Computed values

RPBE gives a neutral nitrogen monovacancy (V_N) (next to 1 Ge and 2 Si) in Ge3Si3N8 (R3, no. 146) (28-atom cell, from the pure elements) (remark: doubtful: it includes the strain energy of another functional's geometry) an E_f of 3.54 eV.

r2SCAN meta-GGA predicts that the (11-20) surface of YNaOS (P3m1, no. 156) (8.5 Å film) has an electron affinity of 1.68 eV.

PET-MAD-S 1.6 (machine-learned potential) gives intermetallic Ca2AgZn (Amm2, no. 38) (remark: without LO-TO splitting) a highest Γ-point phonon frequency of 174 cm-1.

DFT-LDA gives rocksalt TlI (remark: doubtful: it includes the strain energy of another functional's geometry) an E_f of -0.74 eV atom⁻¹. Experimentally, TlI (Cmcm) has a formation enthalpy of -31.1 kcal/mol (298 K).

GGA-PBE predicts that ScCu3 (I4/mmm) has an E_f of -0.18 eV atom⁻¹.

revPBE gives the (110) surface of Fe2CoNi (P4/mmm) (8.2 Å film) a density of states within about 0.2 eV of the Fermi energy of 0.711 states/eV per atom, a spin polarization ratio near the Fermi energy of -65.02 % and a maximum local spin moment of 3.026 μB.

GGA-PBEsol predicts that Mg3PAs (Pmm2, no. 25) has an a-axis lattice constant of 4.231 Å, a unit cell dimension b of 4.334 Å and a c of 6.199 Å.

GGA-PBEsol predicts that the (111) surface of face-centered cubic Pd (6.8 Å film) has a density of states within about 0.2 eV of the Fermi energy of 2.543 states/eV per atom.

GGA-PBEsol predicts that a neutral Ti vacancy (site 2 of 4) in HfTi7Si8 (Fmmm) (32-atom cell, from the pure elements) (remark: doubtful) has an E_f of 1.45 eV.

HSE06@PBE predicts that the (11-20) surface of CdZnSeTe (R3m, no. 160) (6.5 Å film) has a calculated Eg^dir of 2.310 eV.

PBE+D3(BJ) predicts that a neutral platinum antisite on the titanium site (Pt_Ti) in titanium platinum sulfide TiPtS4 (P-3m1, no. 164) (24-atom cell, from the pure elements) has an E_f of 3.40 eV.

r2SCAN+rVV10 predicts that the (010) surface of indium scandium aluminum oxide InScAl2O6 (P21/c, no. 14) (10.3 Å film) has an IP of 6.29 eV.